DFT results

When Gd$_6$NiTe$_2$ (P$\bar{6}$2m, no. 189) is calculated with r²SCAN+rVV10, the mean Bader charge (Gd) is 0.92 e, the mean Bader charge (Ni) is -2.14 e and the mean Bader charge (Te) is -1.68 e.
When L21 Fe$_2$NbAl is calculated with r²SCAN shifted to the HSE06 gap, the refractive index at long wavelengths is 5.03, the electronic permittivity is 25.3, the refractive index at 589 nm is 5.58, the onset of direct absorption at 1 per μm is 1.24 eV, the theoretical onset above band gap is 0.06 eV and the onset of direct absorption at 10 per μm is 1.45 eV.
We ran r²SCAN+U on CoInF5 (C2/c) and found that its mean Bader basin volume (Co) is 9.5 Å³, its mean Bader basin volume (In) is 11.0 Å³ and its mean Bader basin volume (F) is 14.9 Å³.
We ran r²SCAN+rVV10 on simple cubic Bi and found that its interband ε2 (0.5 eV) is 15, its interband ε2 (0.75 eV) is 3.6, its interband ε2 (1 eV) is 1.4, its interband ε2 (1.25 eV) is 0.74, its interband ε2 (1.5 eV) is 0.43 and its interband ε2 (2 eV) is 0.19.
When LiPb2SbS4 (Imma) is calculated with r²SCAN, the interband ε2 (3 eV) is 16 and the interband ε2 (5 eV) is 8.9.
We ran r²SCAN on Ba2Ca(VO)2(PO4)4 (Pc) and found that its volume is 13.3 Å³ per atom.
We ran r²SCAN on CaMnCuGe$_2$ (I$\bar{4}$m2, no. 119) and found that its plasma frequency is 3.29 eV, its rms Fermi velocity is 6.14 ×10⁵ m/s, its resistivity times mean free path is 28.8 ×10⁻¹⁶ Ω m², its lowest plasma frequency is 1.53 eV, its highest plasma frequency is 3.88 eV and its resistivity times mean free path along best axis is 20.8 ×10⁻¹⁶ Ω m².
We ran HSE on RbSnP (P6$_3$mc, no. 186) and found that its theoretical band gap is 1.30 eV.
When MgTiPtZn (F$\bar{4}$3m, no. 216) is calculated with r²SCAN, the energy above hull is 64 meV/atom, the cohesive energy is 3.98 eV/atom, the density is 9.12 g/cm³ and the formation energy with spin-orbit coupling is -0.590 eV/atom.
We ran r²SCAN on Sr2HfRuO6 (I4/m, #87) and found that its magnetisation is 0.18 T and its spin polarisation at Fermi level is -100 %.
We ran r²SCAN on Ca$_2$Mn$_{12}$P$_7$ (P$\bar{6}$, no. 174) (remark: metallic, and in good metals electrons carry most of the heat) and found that its bulk over shear modulus is 1.25, its longitudinal sound speed is 5.72 km/s, its transverse sound speed is 3.56 km/s, its mean sound speed is 3.92 km/s, its Debye temperature is 479 K and its minimum lattice thermal conductivity is 1.2 W/(m K).
We ran r²SCAN on Sr$_3$BiO$_6$ (R$\bar{3}$, no. 148) and found that its field gradient Vzz (Bi) is -5.78 ×10²¹ V/m², its field gradient's asymmetry (Bi) is 0.00, its quadrupole coupling size (Bi) is 59.0 MHz, its highest NQR line (Bi) is 9.84 MHz, its field gradient Vzz (O) is 6.20 ×10²¹ V/m² and its field gradient's asymmetry (O) is 0.51.